DFT results

DFT-PBEsol predicts that Ga₄BP₅ (space group R3m, No. 160) has a frequency of the lowest Γ-point optical mode (negative values denote imaginary frequencies) of 60.86 cm⁻¹.